[r²SCAN+rVV10] Ag2Ni5 (I4/mmm, #139): heat of formation = 0.1 eV per atom
[HSE06] Cs2KRbMg2Cd2Sb4 (Fmm2, #42), ε = +2.4% along [100], all other strain components zero: effective mass of electrons = 0.18 m_0
[HLE16] Hg3Zn4Te7 (R3m, #160), R3m configuration, 43% heteroatomic pairs: directional harmonic mean hole mass ⟨1/mh*⟩⁻¹ = 0.212 m_0
[HSEsol] N2Se3O (Cc, #9): theoretical minimum direct energy gap = 2.368 eV
[vdW-DF] Hf3ZrC2 (R-3m, #166): theoretical bandgap = 0.0 eV
[BEEF-vdW] BaBi2 (C2/m, #12): volume per atom = 42 A^3/atom
[PET-OMat-S+D3(BJ) (machine-learned potential)] Ag2SiSe3 (Cc, #9): bulk modulus B = 40 GPa
[rVV10] HfTaMoS6 (R3, #146): heat of formation = -1.1 eV per atom
[PBEsol] wolframite-type InTaO4: effective mass of electrons = 1.02 m_0
[PBEsol] CrBiSe2 (R-3m, #166), same cell size and shape as CrBiS2: density of states N(E) averaged over approximately EF ± 0.4 eV = 0.388 states/eV per atom, largest local spin magnetic moment μ_spin = 2.616 Bohr magnetons
[PET-MAD-S 1.6 (machine-learned potential)] CdHg3Zn3Se7 (R3m, #160): bulk modulus B = 52 GPa
[r²SCAN+rVV10] r-BN (R3m, #160), +4.5% shear deformation between [1-100] and [11-20]: E_strain = 20.33 meV/atom, tangential stress = 16.44 GPa